We ran RPBE on rescaled r²SCAN geometries on carbon trapped by the cobalt vacancy in cubic CoTi in Pm$\bar{3}$m (C coordinated by 2 Co and 4 Ti) (remark: not checked against measurements; run without spin, though r2SCAN and PBEsol would make the crystal ferromagnetic; a site further from the vacancy may bind it more) and found that its binding energy of interstitial C to the vacancy (positive if they attract, without zero-point energy) is -0.11 eV and its binding energy of interstitial C to the vacancy (positive if they attract, with zero-point energy from r2SCAN) is -0.11 eV.